DFT results

According to DFT-r2SCAN, the NSb(11-20) surface [P63mc, #186] has a surface energy of 0.01 J/m2.
At the an independent-particle absorption spectrum (r2SCAN, shifted to G0W0's gap) level, Ca6NbO8 [Cmmm] (gap: G0W0, wavelength: 589, thickness: 500) shows a computed height of the onset of absorption above the band gap of 1.15 eV, a refractive index at 589 nm of 2.03 and a birefringence at 589 nm of 0.359.
According to r2SCAN+D4, the (11-25) surface of W2Si3As3S4 [P-6] (remark: may be polar) has a surface energy of 1.01 J/m2.
At the r2SCAN+rVV10 level, CsI3Si [R3m, #160] shows a magnetic moment of 0.00 μB/atom.
According to r2SCAN+U, CrF6Rh [P312, #149] has a magnetic moment of 0.00 μB/atom.
According to DFT-r2SCAN, orthorhombic Ag3Sn has a shear modulus of 26 GPa and a Young's modulus of 72 GPa. Experiment gives it a Young's modulus of 99 GPa (296 K).
According to DFT-r2SCAN, ZrNb6 [R-3] has a magnetic moment of 0.00 μB/atom.
At the DFT-HSE06 level, BeF2 [Cmc21] shows a computed least direct gap of 10.97 eV.
According to isotropic Eliashberg theory in r2SCAN, Al12RhY4 [Im-3m, #229] has a superconducting temperature by isotropic Eliashberg theory of 0.0 K.
At the HSE06, with r2SCAN's spin-orbit correction level, GaGeLaO5 [Pbam, #55] shows a computed band gap in the photodiode of 4.53 eV.
According to r2SCAN+rVV10, the As2CsInZn(105) surface [P42/mmc, #131] has a surface energy of 0.47 J/m2.
According to Boltzmann equation in r2SCAN, with Nb's mass set to 181, ordered Ta0.5Nb1.5O3 [R-3, #148] (temperature: 300, grain: 50, mass of: Nb, mass: 181.0) has a mean lattice thermal conductivity in grains of 50 nm at 300 K by the Boltzmann equation in r2SCAN, with one element's mass changed of 4.52 W/(m K).
At the DFT-HSE06 level, Cl4CsGa2LiSe2 [P1, #1] shows a magnetic moment of 0.00 μB/atom.
At the HSEsol level, BeBr4Se4Zn5 [P-42m, #111] shows a magnetic moment of 0.00 μB/atom.
According to DFT-r2SCAN, BDyO3 [R-3c, #167] has a density of 6.20 g/cm³ and an energy above competing phases of 44 meV/atom. In the lab, BDyO3 (χ-BDyO3 (triclinic), P-1) shows a density of 7.113 g/cm³ (polymorph made under high pressure).
According to r2SCAN with the gap of HSE06, with independent particles, sulvanite-type Cu3TaTe4 has a highest principal refractive index at 1310 nm of 3.05.
At the r2SCAN+rVV10 level, the PoTe(10-10) surface [P3221, #154] shows an ionization potential of 4.81 eV.
According to DFT-r2SCAN, MgZnSiO4 [Imma] has an electronic permittivity by r2SCAN of 3.28.
According to rev-vdW-DF2, CaN2O2Ti2 [R-3m, #166] has a formation energy of -2.44 eV/atom.
According to DFT-PBEsol, the Be7SnTe8(11-20) surface [P3m1, #156] has a surface energy of 0.44 J/m2.
At the AMSET without the carriers' screening of phonons (r2SCAN's bands fitted to HSE06's, with spin-orbit coupling) level, Tl2InGaTe4 [P4/nbm] (temperature: 600, bands: hse06, carriers: electrons, doping: 19) shows a Seebeck coefficient with 10¹⁹ electrons per cm³ at 600 K by AMSET of -411 μV/K, a peak power factor with electrons at 600 K by AMSET of 18.5 μW/(cm K²), a peak power factor with electrons at 600 K by AMSET along the best axis of 24.7 μW/(cm K²), a ratio of the best axis's peak power factor with electrons at 600 K by AMSET to the worst axis's at that doping of 1.6 and a peak figure of merit with electrons at 600 K for an assumed lattice of 0.71.
At the DD-r2SCANH with spin-orbit coupling level, Rb3MgTiBr9 [P3m1] shows an excess of the least direct gap over the band gap by DD-r2SCANH of 0.02 eV.
According to Boltzmann equation in r2SCAN, with Be's mass set to 28.1, Be3SiAs2Te2 [P-4m2] (temperature: 300, mass of: Be, mass: 28.1) has a share of the lattice thermal conductivity that is tunnelling between modes at 300 K by the Boltzmann equation in r2SCAN, with one element's mass changed of 0.14 %, a share of the heat-carrying phonons' scattering that is by four-phonon collisions at 300 K by the Boltzmann equation in r2SCAN, with one element's mass changed of 8.1 %, a free path beyond which half of the heat is carried at 300 K by the Boltzmann equation in r2SCAN, with one element's mass changed of 257.7 nm, a lattice thermal conductivity along a at 300 K by the Boltzmann equation in r2SCAN, with one element's mass changed of 51.21 W/(m K), a lattice thermal conductivity along b at 300 K by the Boltzmann equation in r2SCAN, with one element's mass changed of 51.21 W/(m K) and a lattice thermal conductivity along c at 300 K by the Boltzmann equation in r2SCAN, with one element's mass changed of 32.60 W/(m K).
According to a learned potential, on a structure that the potential relaxed and DFT didn't, LiMg6Au4Sn4 [P-42m] has a volume by a learned potential, on a structure that it relaxed and DFT didn't of 19.77 Å³ per atom, a formation energy by a learned potential, on a structure that it relaxed and DFT didn't of -0.280 eV per atom and an energy above rivals by a learned potential, on a structure that it relaxed and DFT didn't of 152 meV per atom.